Crystal, Space group, Case, Theory, Remark, E_surf [J m-2]
RuRh2Ga3, P4/mmm, "(101) face, t_film = 8.5 Å", HISS, doubtful: it includes the strain energy of another functional's geometry, 2.40
NbPd2Al3, P4/mmm, "(101) face, t_film = 11.3 Å", r2SCAN meta-GGA, -, 1.90
La3CuO6, P2/m, "(110) face, t_film = 6.3 Å", r2SCAN meta-GGA, -, 0.78
Ir2AuZn3, P4/mmm, "(110) face, t_film = 8.7 Å", DFT-LDA, doubtful: it includes the strain energy of another functional's geometry, 1.98
Zr4PtCu, I422, "(100) face, t_film = 6.6 Å", DFT (PBEsol), -, 1.96
RuCoNi, C2/m, "(100) face, t_film = 20.9 Å", r2SCAN+rVV10, doubtful: it includes the strain energy of another functional's geometry, 2.82
Fe2Rh3Cu, P-3m1, "(10-10) surface, 3.6 Å film", MACE-MPA-0 (machine-learned potential), -, 1.90
LaPtAuSi2, P4/nmm, "(100) face, t_film = 8.6 Å", r2SCAN+SOC, doubtful: it includes the strain energy of another functional's geometry, 1.37
BeZn3SeTe3, Cm, "(010) surface, 8.3 Å film", PBEsol+D3(BJ), doubtful: it includes the strain energy of another functional's geometry, 0.62
Ca2Rh, Fm-3m, "(111) face, t_film = 11.8 Å", CHGNet 0.3.0 (machine-learned potential), -, 0.46
Cs2Al2P2S, C2/m, "(010) surface, 7.9 Å film", r2SCAN+SOC, -, 0.45
Ba6Au2Al, Fmmm, "(100) face, t_film = 11.4 Å", DFT-LDA, doubtful: it includes the strain energy of another functional's geometry, 0.64
VS, P-6m2, "(11-20) face, t_film = 9.3 Å", DFT (PBEsol), -, 1.63
UCu2P2, P-3m1, "(11-20) face, t_film = 5.8 Å", PET-OMat-S (machine-learned potential), -, 1.19
D019 WIr3, P63/mmc, "(0001) face, t_film = 8.8 Å", PET-OMAD-S (machine-learned potential), -, 2.75
MgPt2In, I4/mmm, "(100) face, t_film = 10.4 Å", r2SCAN+rVV10, -, 1.54
AuBi, P63/mmc, "(10-10) face, t_film = 15.9 Å", DFT (PBEsol), -, 0.59
CuAl5, Pmmm, "(110) face, t_film = 4.5 Å", DFT-LDA, doubtful: it includes the strain energy of another functional's geometry, 1.04
Sr6MgAg, I4/mmm, "(100) face, t_film = 11.4 Å", r2SCAN meta-GGA, -, 0.40
KTlCl2, Fm-3m, "(110) surface, 5.3 Å film", PET-OMat-S (machine-learned potential), -, 0.12
CrMn2Si, P4/mmm, "(110) face, t_film = 5.9 Å", WC, doubtful: it includes the strain energy of another functional's geometry, 2.64
Au3Cu7, C2/m, "(100) surface, 6.6 Å film", r2SCAN-L, doubtful: it includes the strain energy of another functional's geometry, 1.25
Hf2S3, C2/m, "(010) face, t_film = 15.9 Å", HSE03, doubtful: it includes the strain energy of another functional's geometry, 0.70
CdS, R3m, "(11-20) face, t_film = 10.3 Å", HSE06 hybrid DFT, -, 0.38
YMn2Si2, I4/mmm, "(100) face, t_film = 7.7 Å", TM, doubtful: it includes the strain energy of another functional's geometry, 2.43
MnNiSe2, P-3m1, "(10-10) face, t_film = 6.3 Å", PET-OMat-S (machine-learned potential), -, 0.40
MgSc3In2, P-3m1, "(10-10) surface, 12.9 Å film", DFT-LDA, doubtful: it includes the strain energy of another functional's geometry, 1.38
Heusler ThAu2In, -, "(110) face, t_film = 10.0 Å", r2SCAN+SOC, doubtful: it includes the strain energy of another functional's geometry, 1.07
Sc3Mn2PdGe3, Amm2, "(010) face, t_film = 5.6 Å", DFT (PBEsol), not the ground state, 2.05
FeCo2Al8, Immm, "(001) surface, 5.3 Å film", MACE-MPA-0 (machine-learned potential), not the ground state, 1.76
GaAlN2, Pna21, "(010) surface, 9.4 Å film", PET-OMAD-S (machine-learned potential), -, 2.09
Ba2AuP, Fm-3m, "(110) surface, 16.5 Å film", DFT-LDA, doubtful: it includes the strain energy of another functional's geometry, 0.63